Calculated properties

| compound | space group | case | theory | remark | result |
|---|---|---|---|---|---|
| AlHf₂O | P6₃/mmc, hexagonal | - | MACE-MPA-0 (machine-learned potential) | - | incompressibility 148 GPa |
| SnTi₂HfS₈ | P3m1, trigonal | - | r2SCAN+rVV10 | - | V/N 21.3 Å3/atom |
| PbTa2O6 | P-31m | - | DFT (PBEsol) | - | incompressibility 104 GPa |
| Ni₇W | Fm3̄m, cubic | +2.4% [111] uniaxial strain | LDA (VWN) | doubtful | maximum local spin moment 0.000 μB |
| WC-type niobium nitride | - | - | PBEsol+DMFT | - | largest lasting magnetic moment of any d shell in the paramagnetic regime 0.000 μB; instantaneous d-shell moment (maximum over sites) 1.568 μB |
| HfSn2SSe5 | P3m1 | - | HSE06+D3 | - | a-axis lattice constant 3.766 Å; unit-cell parameter c 18.95 Å; volumetric mass density 6.014 g cm⁻³; average nearest-neighbor distance 2.656 Å; distance from selenium to the closest atom in its first coordination shell 2.679 Å; longest Se–neighbour distance in the first coordination sphere 2.687 Å |
| ZrAg₂BaTeS₂Se | P1, triclinic | - | EV93 | doubtful | effective mass of electrons 0.87 m0 |
| AlGeTe₃ | P3̄1m, trigonal | - | GW (G₀W₀@PBEsol) | - | computed energy band gap 1.53 eV |
| IrLaSbO₆ | P312, trigonal | -4.5% biaxial strain in (0001), no Poisson relaxation | vdW-DF2 | - | N(E) within ~0.2 eV of EF 0.567 states/eV per atom; spin polarization near the Fermi level -82.69 %; maximum local spin moment 0.584 μB |
| VCrB2 | Amm2 | +1.5% biaxial strain in the (001) plane | DFT (r2SCAN) | - | N(E) within ~0.2 eV of EF 0.537 states/eV per atom; Fermi-surface average of vF 3.563 10⁵ m/s; energy relative to the unstrained structure 7.781 meV/atom; mean in-plane stress σ∥ (positive = tensile) 9.626 GPa |
| Al3Sb2Se | Immm | - | PET-OMAD-S (machine-learned potential) | - | shear modulus (VRH average) 35.26 GPa; E_VRH 91.41 GPa; VRH Poisson's ratio 0.296; longitudinal wave velocity of the polycrystalline aggregate 4.860 km s⁻¹; aggregate shear-wave velocity VS 2.616 km s⁻¹; θD^el 311.9 K |
| In₅RuHf | P4/mmm, tetragonal | - | DFT (r2SCAN) | - | V/N 21.5 Å3/atom |